[DFT (r2SCAN)] GaAuNi4 (No. 12): magnetization M = 0.25 Bohr magnetons per atom
[r²SCAN+U] Ni2S3O12 (No. 148): magnetization M = 0.00 Bohr magnetons per atom
[r²SCAN+rVV10] Cr2InTl3Se6 (No. 12): magnetization M = 0.50 Bohr magnetons per atom
[DFT (r2SCAN)] CrTiP (No. 189): magnetization M = 0.09 Bohr magnetons per atom